Task: estimate the PET-MAD-S 1.6 (machine-learned potential) result for a substitutional Nb impurity at the Sc site in tetragonal Sc4RuIr3 (I4/mmm, No. 139) (site fraction 1/16).
Answer: energy of substitution 0.63 eV